Simulation summary

Within r2SCAN, tetragonal CaNiCuSi₂ (I4̄m2) is found to have a real permittivity ε′ at 633 nm of -2.7 and an absorptive part ε2 of the complex permittivity for 633 nm light of 7.0.
tetragonal SrMgBi₂ (P4/nmm) was studied in r2SCAN+rVV10, where its magnitude of CQ(Mg) equals 0.329 MHz and its highest ν_NQR(Mg) equals 0.099 MHz.